DFT results

crystal; measured; method; remark; result
cubic KMgF₃ (100)/rhombohedral Al₄C₃ (0001); -; r2SCAN+rVV10; -; "interfacial work of separation 0.806 J m⁻²; d_min (film–substrate) 2.01 Å; interfacial dipole -0.899 eV"
tetragonal CuAl₂ (110)/cubic K₂Te (111); -; r2SCAN+rVV10; this method failed a lab check: work of separation; interfacial work of separation 0.382 J m⁻²
cubic CaF₂ (110)/tetragonal Ga₂AsP (100) [zincblende (110)]; -; r2SCAN+rVV10; -; "interfacial work of separation 0.872 J m⁻²; d_min (film–substrate) 2.03 Å; interfacial dipole -2.10 eV"
cubic CaS (100)/cubic AgBr (100); -; r2SCAN+rVV10; -; "interfacial work of separation 1.00 J m⁻²; d_min (film–substrate) 2.59 Å; interfacial dipole -1.00 eV"
cubic Ir (111)/trigonal MgCl₂ (0001); -; r2SCAN+rVV10; this method failed a lab check: work of separation; interfacial work of separation 0.340 J m⁻²
cubic SrF₂ (110)/cubic Gd₂Ti₂O₇ (110); -; r2SCAN+rVV10; -; "interfacial work of separation 0.800 J m⁻²; d_min (film–substrate) 2.16 Å; interfacial dipole -1.04 eV"
cubic InP (110)/tetragonal CdSnP₂ (101), lattice match 3; -; r2SCAN+rVV10; -; "interfacial work of separation 0.964 J m⁻²; d_min (film–substrate) 2.19 Å; interfacial dipole 0.421 eV"
cubic NaF (100)/hexagonal CdSe (112̄0); -; r2SCAN+rVV10; -; "interfacial work of separation 0.231 J m⁻²; d_min (film–substrate) 2.38 Å; interfacial dipole -1.06 eV"
Ni (001) coating on tetragonal zirconia-structured ZrO₂ (001); Ni on ZrO2: work of adhesion 0.9 J/m² (liquid metal); r2SCAN+rVV10; this method failed a lab check: a work of adhesion's change between two substrates; "interfacial work of separation 1.76 J m⁻²; W_adh (upper limit 2 × metal surface energy) 1.76 J m⁻²; Young's contact angle 113 °"
Pna21 BeSiN2(100) on Pbam PbZrO3(011); -; r2SCAN+rVV10; -; "interfacial work of separation 1.94 J m⁻²; d_min (film–substrate) 1.64 Å; interfacial dipole 0.735 eV"
Pnma CaSnO3(100) on R-3c LaAlO3(10-14); -; r2SCAN+rVV10; -; "interfacial work of separation 3.43 J m⁻²; d_min (film–substrate) 1.93 Å; interfacial dipole 0.156 eV"
Fm-3m LiI(110) on I-42d ZnSnAs2(110), fit 2; -; r2SCAN+rVV10; -; "interfacial work of separation 0.598 J m⁻²; d_min (film–substrate) 2.82 Å; interfacial dipole -0.414 eV"